Q: What does PET-MAD-S 1.6 (machine-learned potential) give for ordered Mg0.4Hg0.4Zn0.2Se [Imm2] (remark: without LO-TO splitting)?
A: The maximum zone-center phonon frequency (no LO-TO splitting) is 322 1/cm.

Task: estimate the DFT (r2SCAN) result for thallium nitrite [P3_121] ((0001) biaxial strain, ε = -1.2%) (remark: doubtful).
Answer: mh* (harmonic average over directions) 1.498 m₀